{"formula": "Sr-Ir-Zn-Ga compound Sr2Ir4ZnGa3", "sg": "P-4m2, #115", "xc": "r2SCAN meta-GGA", "B0 [GPa]": 123}
{"formula": "chromium sesquisulfide", "sg": "R-3c, #167", "xc": "r2SCAN meta-GGA", "B0 [GPa]": 106}
{"formula": "Ru2SeS3", "sg": "P21, #4", "xc": "r2SCAN meta-GGA", "B0 [GPa]": 172}
{"formula": "LaAu2Al3", "sg": "P6/mmm", "xc": "r2SCAN meta-GGA", "B0 [GPa]": 107}
{"formula": "Bi6GeSe10", "sg": "R-3m, #166", "xc": "r2SCAN+rVV10", "B0 [GPa]": 36}
{"formula": "YPO", "sg": "Pnma, #62", "xc": "r2SCAN meta-GGA", "B0 [GPa]": 133}
{"formula": "Sc4C2BiAs", "sg": "P-6m2, #187", "xc": "r2SCAN meta-GGA", "B0 [GPa]": 101}
{"formula": "calcium copper zinc germanide (Ca2Cu3ZnGe4)", "sg": "P-4m2, #115", "xc": "r2SCAN meta-GGA", "B0 [GPa]": 84}
{"formula": "MoCr2Ga", "sg": "Ama2", "xc": "r2SCAN meta-GGA", "B0 [GPa]": 131}
{"formula": "strontium calcium silicide (Sr2Ca3Si7)", "sg": "P-62m, #189", "xc": "r2SCAN meta-GGA", "B0 [GPa]": 59}
{"formula": "Mo4GaGeC2", "sg": "P-6m2, #187", "xc": "r2SCAN meta-GGA", "B0 [GPa]": 215}
{"formula": "calcium yttrium magnesium selenide (Ca3Y3MgSe8)", "sg": "R-3m, #166", "xc": "r2SCAN+rVV10", "B0 [GPa]": 60}